Crystal; Space group; Method; Remark; ΔHf [eV atom⁻¹]
monoclinic BiSbSi2O7; C2; LDA; -; -2.33
tetragonal Cs2LiAgBr3Cl; P4mm; r2SCAN; -; -1.71
tetragonal Ti2MoAl; P4/mmm; MACE-MPA-0 (machine-learned potential); -; -0.34
cubic RhPdAgIn; F-43m; MACE-MPA-0 (machine-learned potential); -; -0.25
trigonal SnPt4Se10; P-3m1; rSCAN; doubtful: it includes the strain energy of another functional's geometry; -0.42
Sb2Te2SeS; P-1; PET-OMAD-S+D3(BJ) (machine-learned potential); -; -0.17
hexagonal Nb2RhAl3; P63/mmc; PET-MAD-S 1.6 (machine-learned potential); -; -0.70
tetragonal Ti2Pd2In; P4/mbm; PBEsol; -; -0.53
tetragonal CdSn3Te4; P4/mmm; PBEsol; -; -0.28
tetragonal VRu2Si; P42/mmc; MACE-MPA-0 (machine-learned potential); -; -0.52
rhombohedral Cu3Si2; R-3m; MACE-MPA-0 (machine-learned potential); -; 0.09
monoclinic ordered Hf0.5Ti0.5Se1.25Te0.75; Pm; r2SCAN; doubtful: it includes the strain energy of another functional's geometry; -1.21